First-principles data

| compound | space group | theory | ω_max(Γ) of the simulation cell [cm-1] |
|---|---|---|---|
| ZnPbBr4 | P2/m, monoclinic | r2SCAN+D3(BJ) | 162.3 |
| CuGaSeS | I212121 | r2SCAN meta-GGA | 333.2 |